melt-quenched amorphous S-Se-Ge (35 at.% Se and 15 at.% Ge, balance S) by r2SCAN+rVV10 (remark: a learned potential made the glass) → harmonic cV at 100 K 0.266 J g⁻¹ K⁻¹, harmonic cV at 150 K 0.333 J g⁻¹ K⁻¹, harmonic cV at 200 K 0.373 J g⁻¹ K⁻¹, harmonic cV at 250 K 0.398 J g⁻¹ K⁻¹, harmonic cV at 300 K 0.414 J g⁻¹ K⁻¹, harmonic cV at 400 K 0.431 J g⁻¹ K⁻¹
melt-quenched amorphous aluminum titanium zirconium lanthanum oxide (Ti/(Al+Ti+Zr+La) = 0.27, Zr/(Al+Ti+Zr+La) = 0.25, La/(Al+Ti+Zr+La) = 0.19) by r2SCAN+rVV10 (remark: a learned potential made the glass) → harmonic cV at 500 K 0.617 J g⁻¹ K⁻¹, harmonic cV at 600 K 0.641 J g⁻¹ K⁻¹